Calculated properties

Q: What does PBE give for monoclinic Hg1 S4 Se4 Zn7 (Pm, no. 6) (biaxial ε_∥ = +1%, (001) plane)?
A: The harmonic average of the effective mass of holes over crystal directions is 0.301 m0, the E(ε) − E(0) is 1.465 meV/atom and the half-trace of the in-plane stress tensor (compression negative) is 1.160 GPa.

Q: What does PBEsol give for HfSiO4 (C2) (at 4 GPa) (remark: doubtful)?
A: The harmonic average of the effective mass of holes over crystal directions is 2.976 m0.

Task: estimate the LDA result for tetragonal Al1 Li1 O2 (P4₁2₁2, no. 92).
Answer: harmonic average of the effective mass of holes over crystal directions 2.475 m0

Task: estimate the r2SCAN result for trigonal Cd2 Mg2 S3 Te1 (P3m1, no. 156).
Answer: harmonic average of the effective mass of holes over crystal directions 0.367 m0

Task: estimate the PBE result for tetragonal Al1 O4 Ta1 (P4̄m2, no. 115) (remark: doubtful).
Answer: harmonic average of the effective mass of holes over crystal directions 1.010 m0

Task: estimate the rev-vdW-DF2 result for Hf2ZrS3Se3 (P3m1) (+0.75% biaxial strain in the (0001) plane) (remark: doubtful: the gap is so narrow that the bands may be inverted).
Answer: harmonic average of the effective mass of holes over crystal directions 0.251 m0

Task: estimate the revPBE result for rhombohedral H2 Nb1 O6 Ta1 (R3, no. 146) (remark: doubtful).
Answer: harmonic average of the effective mass of holes over crystal directions 0.935 m0

Task: estimate the PBEsol result for orthorhombic Ba1 O6 Pb1 Ti2 (Pmm2, no. 25) (remark: doubtful).
Answer: harmonic average of the effective mass of holes over crystal directions 0.883 m0

Task: estimate the PBE result for cubic BaCl₂ (Fm3̄m, no. 225) (-0.75% axial strain in the [001] direction) (remark: doubtful).
Answer: harmonic average of the effective mass of holes over crystal directions 1.237 m0

Q: What does LDA give for Sc2InN3 (P-3m1)?
A: The harmonic average of the effective mass of holes over crystal directions is 0.391 m0.

Task: estimate the r2SCAN result for a 2D sheet of Bi2 S3 (+2% in-plane biaxial strain).
Answer: harmonic average of the effective mass of holes over crystal directions 1.097 m0, E(ε) − E(0) 6.559 meV/atom and average in-plane stress (tensile positive) 1.856 N/m

Q: What does PBE give for hexagonal Mo1 Se1 Te1 (P6̄m2, no. 187) (remark: doubtful)?
A: The harmonic average of the effective mass of holes over crystal directions is 0.981 m0.

Task: estimate the r2SCAN+rVV10 result for monoclinic Bi1 Br1 (C2/m, no. 12).
Answer: harmonic average of the effective mass of holes over crystal directions 0.450 m0

Task: estimate the PBE result for orthorhombic Ag5 Cl2 P1 S4 (Amm2, no. 38).
Answer: harmonic average of the effective mass of holes over crystal directions 1.387 m0

Task: estimate the PBEsol result for T1-phase NaNbO₃ (biaxial ε_∥ = -1.5%, (001) plane) (remark: doubtful).
Answer: harmonic average of the effective mass of holes over crystal directions 1.729 m0

Q: What does AM05 give for BiAlS3 (P21/m)?
A: The harmonic average of the effective mass of holes over crystal directions is 0.477 m0.